crystal	symmetry	theory	result
K2H4PN	Pm, No. 6	MACE-MPA-0+D3(BJ) (machine-learned potential)	highest zone-center phonon frequency of the computed cell 3316 cm⁻¹
luzonite AlGa3As4	P-43m	PET-OMAD-S (machine-learned potential)	highest zone-center phonon frequency of the computed cell 343.9 cm⁻¹; energy of mixing ΔE_mix (reference states: GaAs and AlAs, both in space group F-43m) 3.337 meV per atom
Al2In2PAs3	Pm	MACE-MPA-0 (machine-learned potential)	highest zone-center phonon frequency of the computed cell 364.2 cm⁻¹; energy of mixing ΔE_mix (reference states: In4PAs3 and Al4PAs3, both in space group Pm) 16.48 meV per atom
Rb2Cu2Ti2P3N	Fmm2, No. 42	MACE-MPA-0 (machine-learned potential)	highest zone-center phonon frequency of the computed cell 537.0 cm⁻¹
Na3LiTa2Nb2O12	Cm, No. 8	SevenNet-0+D3(BJ) (machine-learned potential)	highest zone-center phonon frequency of the computed cell 896.1 cm⁻¹; energy of mixing ΔE_mix (reference states: Li2TaNbO6 and Na2TaNbO6, both in space group Amm2) 0.298 meV per atom
zinc-blende indium mononitride	-	PBE+D3(BJ)	highest zone-center phonon frequency of the computed cell 557.1 cm⁻¹
Pb4SeS3	Pm-3m, No. 221	DFT-PBE	highest zone-center phonon frequency of the computed cell 101.9 cm⁻¹
aluminium nitride	F-43m, No. 216	DFT-r2SCAN	highest zone-center phonon frequency of the computed cell 728.4 cm⁻¹
Zn2SeS	P2, No. 3	DFT-r2SCAN	highest zone-center phonon frequency of the computed cell 322.0 cm⁻¹
HfZrTi2O8	P-4m2	DFT-PBE	highest zone-center phonon frequency of the computed cell 676.3 cm⁻¹
Cu2In2HfSnO8	Imm2	MACE-MPA-0 (machine-learned potential)	highest zone-center phonon frequency of the computed cell 670.6 cm⁻¹
HfTi2Si3C6	Cm, No. 8	DFT-PBE	highest zone-center phonon frequency of the computed cell 746.0 cm⁻¹; energy of mixing ΔE_mix (reference states: HfSiC2 and TiSiC2, both in space group R3m) -3.957 meV per atom
Ba2Sr2HfZr3O12	P4mm, No. 99	MACE-MPA-0+D3(BJ) (machine-learned potential)	highest zone-center phonon frequency of the computed cell 810.0 cm⁻¹
Fe2P-type Pd2Ge	-	MACE-MPA-0 (machine-learned potential)	highest zone-center phonon frequency of the computed cell 227.9 cm⁻¹
WMoIrCu5	Amm2, No. 38	PET-OMat-S (machine-learned potential)	highest zone-center phonon frequency of the computed cell 230.4 cm⁻¹
GaB3Sb2P2	Cmm2, No. 35	DFT-PBEsol	highest zone-center phonon frequency of the computed cell 634.8 cm⁻¹; energy of mixing ΔE_mix (reference states: GaB3P4 and GaB3Sb4, both in space group P-43m) 106.4 meV per atom